HfO2 (space group Pca21), +2% biaxial strain in the (100) plane, other dimensions held | GGA-PBEsol | E_strained − E_unstrained: 14.34 meV atom⁻¹ | direction-averaged in-plane stress σip (positive for tension): 10.14 GPa
In2GeTe (space group I-42d, no. 122), biaxially strained by -0.8% in the (001) plane | GGA-PBEsol | E_strained − E_unstrained: 0.738 meV atom⁻¹ | direction-averaged in-plane stress σip (positive for tension): -0.462 GPa
PtAg3 (space group Pm-3m), -1% uniaxial strain along [001] | EAM (force field) | E_strained − E_unstrained: 0.363 meV atom⁻¹ | uniaxial stress (tension positive): -0.730 GPa
Ga4InP3Sb2 (space group R3m, no. 160), under biaxial strain of +3% in the (0001) plane, other dimensions fixed | GGA-PBEsol | E_strained − E_unstrained: 19.83 meV atom⁻¹ | direction-averaged in-plane stress σip (positive for tension): 4.040 GPa
Ca2Cs4Te3S (space group Cm, no. 8), [001], [010] shear strain component = +4.5% | GGA-PBEsol | E_strained − E_unstrained: 0.733 meV atom⁻¹ | shear stress σs: 0.174 GPa
MoN2 (molybdenum dinitride) (space group P-6m2, no. 187), under biaxial strain of +2.25% in the (0001) plane, other dimensions fixed | LDA | E_strained − E_unstrained: 20.88 meV atom⁻¹ | direction-averaged in-plane stress σip (positive for tension): 15.84 GPa
wurtzite AlN (space group P63mc), -1% uniaxial strain along [0001] | GGA-PBEsol | E_strained − E_unstrained: 1.027 meV atom⁻¹ | uniaxial stress (tension positive): -3.043 GPa
CsRbMg3SiAs4 (space group P2), +1.5% shear strain between [010] and [100] | PET-OMAD-S (machine-learned potential) | E_strained − E_unstrained: 0.497 meV atom⁻¹ | shear stress σs: 0.378 GPa
GaInCu2Te4 (space group I-42m, no. 121), biaxially strained by +1% in the (001) plane | PET-MAD-S 1.6 (machine-learned potential) | E_strained − E_unstrained: 1.004 meV atom⁻¹ | direction-averaged in-plane stress σip (positive for tension): 0.550 GPa
Ge2Sn2S3Se (space group R3m, no. 160), [1-100], [0001] shear strain component = +1.12% | r²SCAN (remark: doubtful: it relaxed to a cell whose proportions differ from the given one's by over 8%) | E_strained − E_unstrained: 0.234 meV atom⁻¹ | shear stress σs: 0.287 GPa
InGaB2N4 (space group I-42m), +1.6% biaxial strain in the (110) plane | vdW-DF2 | E_strained − E_unstrained: 6.748 meV atom⁻¹ | direction-averaged in-plane stress σip (positive for tension): 6.863 GPa
SnSr2O2SeS (space group Cm, no. 8), biaxially strained by +1% in the (100) plane | r²SCAN | E_strained − E_unstrained: 1.473 meV atom⁻¹ | direction-averaged in-plane stress σip (positive for tension): 1.117 GPa